{"compound": "a-InGaZnO4 obtained at a quenching rate of 3 K ps⁻¹", "system": "O atom (neighbours Ga at 1.89 Å (which has 5 O), Zn at 2.11 Å (5 O), In at 2.13 Å (6 O), In at 2.25 Å (6 O)), pristine, quenched model 8, 1 eV broadening, energies calibrated against the measured ZnO peak", "method": "r²SCAN with a full core hole", "remark": "not checked against measurements; a learned potential made the glass", "peak absorption cross section at the oxygen K edge (1st peak out of 2) [Mb]": 1.34, "peak absorption cross section at the oxygen K edge (2nd peak out of 2) [Mb]": 0.77}
{"compound": "amorphous gallium-zinc oxide (1:1 Ga:Zn)", "system": "O atom (neighbours Ga at 1.85 Å (which has 4 O), Zn at 1.95 Å (4 O), Zn at 1.98 Å (4 O)), defect-free melt-quenched model 2, after rearrangement to a lower-energy configuration, 1 eV broadening, energies calibrated against the measured peak of ZnO", "method": "r²SCAN with a full core hole", "remark": "not checked against measurements; a learned potential made the glass", "peak absorption cross section at the oxygen K edge (1st peak out of 3) [Mb]": 0.99, "peak absorption cross section at the oxygen K edge (2nd peak out of 3) [Mb]": 0.85, "O K-edge XANES intensity at the top of peak 3 of 3 (as a cross section) [Mb]": 0.51}